CoAl [Pm-3m], antisite disorder, long-range order parameter 0.91, where 1 is ordered and 0 random, begun with parallel moments by DFT-PBEsol (remark: from only two cells; a cell was relaxed with other moments than it ended with) => density of states at the Fermi level 0.62 states/(eV atom), energy above the perfect crystal 0.085 eV/atom
NiSi [Pnma, no. 62], randomly distributed substitutional Ga on Si sites, 12.0 per 100 lattice sites, or 24% of the Si sites by r2SCAN on PBEsol geometries (remark: a cell changed shape, which a film might not allow) => density of states at the Fermi level 0.23 states/(eV atom)